Computed values

At the r²SCAN+rVV10//rev-vdW-DF2 level, the reaction Al(Me-amd)(C2H5)* → Al(C2H5)* + Me-amd* on Al-terminated θ-CuAl2(001) (Me-amd: N,N'-dimethylacetamidinate) (remark: this method puts whole depositions too far uphill) shows a ΔE of reaction with adsorbates at infinite separation of 0.18 eV.
According to optB88-vdW//rev-vdW-DF2, the reaction CH* → C* + H* on Si-terminated PtSi(011) (axes b < a < c) (remark: not checked against measurements; the surface itself rearranges) has a ΔE of reaction with adsorbates at infinite separation of 0.77 eV.
At the r²SCAN+rVV10 level, the reaction N-H* + HfCpCl3 → N-HfCl3* + CpH (HfCpCl3 = trichloro(cyclopentadienyl)hafnium) on amorphous Si3N4 with 4.3×10¹⁴ cm⁻² NH2 and 4.3×10¹⁴ cm⁻² NH (1.16 nm² cell) (remark: not checked against measurements; its edge-sharing tetrahedra may be unusually reactive; one patch of a glass that a learned potential made; the slab has a lower form) shows a ΔE_rxn (separated reactants → adsorbed products) of -0.71 eV, a ΔEr for non-interacting reactants going to non-interacting products of -0.25 eV and an energy required to desorb the gaseous product of 0.47 eV.
According to RPBE//rev-vdW-DF2, the CHC(CF3)O* + O* → CC(CF3)O* + OH* step on the (0001) surface of Ru (remark: not checked against measurements) has a ΔE of reaction with adsorbates at infinite separation of 0.54 eV.
According to RPBE//rev-vdW-DF2, *MoO2I → *MoOI + *O on Mo(110) predosed with oxygen to 6.2 atoms nm⁻² (1.12 nm² cell) (remark: this method puts whole depositions too far uphill; the layer rearranges into a higher form than its reference, and a lower one may exist) has a ΔE of reaction with adsorbates at infinite separation of -0.51 eV.
At the r²SCAN+rVV10 level, the reaction HfCl4 → HfCl3* + Cl* at a full inhibitor layer of N,N-dimethylaniline (bound by PhNMe2 → C8H10N* + ½ H2; 2.0 per nm²), less one molecule per cell, on clean tungsten (110) surface (1.48 nm² cell) (remark: not checked against measurements) shows a ΔE_rxn (separated reactants → adsorbed products) of -3.27 eV.
According to rev-vdW-DF2 on r²SCAN+rVV10 geometries, the reaction Al-O + H2S → Al-SH + H-O of one molecule with one Al-O bond in Al2O3 in the amorphous state (at one 1.77 Å bond picked for a low transition state, with the attacked Al bonded to 4 O, and the leaving O to 3 Al at angles of 91° and 138° to the bond) (remark: the same calculation in r2SCAN+rVV10 missed its lab check on reaction energies; a learned potential made the glass; other bonds change too; the search is unsure in glasses with a metal; the attacked bond doesn't fully break) has a reaction energy relative to the gas-phase molecule and the pristine glass (negative = exothermic) of 0.61 eV.
According to r²SCAN+rVV10//rev-vdW-DF2, the MoSi2(10-11) surface reaction SiF3CH3* → SiF2CH3* + F* (hexagonal crystal structure, Si-terminated slab) (remark: not checked against measurements) has a ΔE of reaction with adsorbates at infinite separation of 0.02 eV.
At the RPBE//r²SCAN+rVV10 level, the reaction H* + H* → H2(g) (recombinative desorption) at the two atoms of one dimer (Ge-H and Ge-H) on Si(001)-(2×1) with no spectator adsorbates around the reaction site (2.36 nm² cell) (remark: not checked against measurements; other bonds change too; the surface rearranged as it relaxed) shows an energy of reaction to the separated products of 0.81 eV, a pre-desorption reaction energy (to adsorbed products) of 0.84 eV and an energy of desorption of the gaseous product of -0.02 eV.
At the rev-vdW-DF2 level, the reaction CH3N(CH2)CH2CH2N(CH3)CH3* → CH3N(CH)CH2CH2N(CH3)CH3* + H* on Al/Ni-terminated NiAl(110) (remark: not checked against measurements) shows a ΔE of reaction with adsorbates at infinite separation of 0.18 eV.
At the optB88-vdW//rev-vdW-DF2 level, the reaction CCO* → CO* + C* on Rh(211) (remark: not checked against measurements) shows a ΔE of reaction with adsorbates at infinite separation of -0.93 eV.
According to HSE06-D3(BJ)//r²SCAN+rVV10, the reaction [C4H7O2]* + Mo(CO)6 → [C4H7O2]Mo(CO)5* + CO at a full inhibitor layer of butanoic acid (bound by nPrCOOH + OH* → C4H7O2* + H2O; 3.4 per nm²) on amorphous SiO2 film surface with an areal OH density of 4.1/nm² (1.45 nm² cell) (remark: not checked against measurements; one patch of a glass that a learned potential made; the separated products may be too high; the slab has a lower form) has a ΔEr for non-interacting reactants going to non-interacting products of 0.30 eV.
According to RPBE//rev-vdW-DF2, the reaction CH3CCH* → CH3CC* + H* on Si-terminated CoSi2(111) (remark: not checked against measurements) has a ΔE of reaction with adsorbates at infinite separation of 0.77 eV.
According to rev-vdW-DF2, CH3(ads) → CH2(ads) + H(ads) on Al-terminated Al3Ta(110) (remark: not checked against measurements) has a ΔE of reaction with adsorbates at infinite separation of 0.58 eV.
At the optB88-vdW//r²SCAN+rVV10 level, the reaction MoO2Cl2 → MoOCl2* + O* at a full inhibitor layer of (dimethylamino)trimethylsilane (bound by SiMe3(NMe2) → SiC5H14N* + ½ H2; 2.0 per nm²) on clean cobalt (0001) surface (1.47 nm² cell) (remark: not checked against measurements) shows a ΔE_rxn (separated reactants → adsorbed products) of -1.73 eV.
At the HSE06-D3(BJ)//r²SCAN+rVV10 with a ωB97M-V cluster correction level, the etch step (*Si)(*SiH)SiCl2 → the surface without it + SiCl2(g) (SiCl2 leaving; once the site has reacted with 1 HCl) on Si(110), with one H on each top Si atom (1.25 nm² cell) (remark: not checked against measurements) shows a reaction energy (to the adsorbed products, before desorption) of 1.00 eV.
At the r²SCAN+rVV10//rev-vdW-DF2 level, the reaction CH3CH(CH2)NCHCHNCH(CH3)CH3* → CH3CH(CH3)NCHCHNC(CH2)CH3* + H* on Ni-terminated δ-Ni2Si(100) (axes b < a < c) (remark: not checked against measurements) shows a ΔE of reaction with adsorbates at infinite separation of -0.46 eV.
At the rev-vdW-DF2 level, CH3C(ads) → CH2C(ads) + H(ads) on Si-terminated NbSi2(10-12) (remark: not checked against measurements) shows a ΔE of reaction with adsorbates at infinite separation of 0.03 eV.
According to r²SCAN+rVV10//rev-vdW-DF2, SiH2F2(ads) → SiHF2(ads) + H(ads) on Si-terminated C54-phase TiSi2(111) (remark: not checked against measurements) has a ΔE of reaction with adsorbates at infinite separation of -0.29 eV.
At the r²SCAN+rVV10 level, the reaction [C4H12NSi]* + Ru(tmm)(CO)3 → [C4H12NSi]Ru(tmm)(CO)2* + CO (Ru(tmm)(CO)3 = tricarbonyl(trimethylenemethane)ruthenium) at a full inhibitor layer of bis(dimethylamino)dimethylsilane (bound by SiMe2(NMe2)2 + H* → SiC4H12N* + C2H7N; 1.7 per nm²), less one molecule per cell, on amorphous HfO2 film surface with an areal OH density of 6.7/nm² (1.19 nm² cell) (remark: not checked against measurements; one patch of a glass that a learned potential made) shows a ΔE_rxn (separated reactants → adsorbed products) of 0.54 eV and a ΔEr for non-interacting reactants going to non-interacting products of 1.05 eV.
According to rev-vdW-DF2, the surface dissociation step CH3CHCHC* + * → CH2CHCHC* + H* on Al/Sc-terminated Al3Sc(111) (remark: not checked against measurements) has a ΔE of reaction with adsorbates at infinite separation of -0.15 eV.
At the r²SCAN+rVV10//rev-vdW-DF2 level, *N(CH3)2 → *CH3NCH2 + *H on t-WSi2(112) (tetragonal phase, Si-terminated) (remark: not checked against measurements; the surface itself rearranges) shows a ΔE of reaction with adsorbates at infinite separation of 0.22 eV.
At the r²SCAN+rVV10//rev-vdW-DF2 level, RuH(PF3)2* → RuH(PF3)* + PF3* on Ru/Si-terminated RuSi(110) with the CsCl structure (remark: this method puts whole depositions too far uphill) shows a ΔE of reaction with adsorbates at infinite separation of 0.11 eV.
At the rev-vdW-DF2 level, the surface dissociation step Al(CH3)Cl2* + * → Al(CH3)Cl* + Cl* on Al/Co-terminated CoAl(110) (remark: this method puts whole depositions too far uphill) shows a ΔE of reaction with adsorbates at infinite separation of -0.42 eV.
At the rev-vdW-DF2//r²SCAN+rVV10 level, the reaction RuCpEt(CO)2 → Ru(C5H5)Et(CO)* + CO* (RuCpEt(CO)2 = dicarbonyl(cyclopentadienyl)(ethyl)ruthenium) on clean platinum (111) surface (1.07 nm² cell) (remark: not checked against measurements; its electronic state is in doubt) shows an adsorbed-product state energy with respect to the isolated reactants (with annealing of the surface) of -2.59 eV.
At the rev-vdW-DF2 level, the reaction Ti(N(CH3)2)2* → Ti(N(CH3)2)* + N(CH3)2* on N/Ti-terminated TiN(100) (remark: this method puts whole depositions too far uphill) shows a ΔE of reaction with adsorbates at infinite separation of 1.71 eV.
According to rev-vdW-DF2, the reaction SiH2Cl2* → SiHCl2* + H* on Si-terminated IrSi(011) (axes b < a < c) (remark: not checked against measurements) has a ΔE of reaction with adsorbates at infinite separation of -1.63 eV.
According to rev-vdW-DF2, Mo(NH2)(HF)F_ads → Mo(NH2)F_ads + HF_ads on Mo2N(001) (β phase, Mo/N surface termination) (remark: this method puts whole depositions too far uphill) has a ΔE of reaction with adsorbates at infinite separation of -0.01 eV.